First-principles data

At the HSE06 level, BeZnTe2 (space group Cm) shows a harmonic mean of the directional hole effective masses of 0.275 m_0.